3R-MoSSe (R3m, no. 160), 2D form, 3 layers thick by r²SCAN+rVV10 => cleavage energy 0.4 J/m2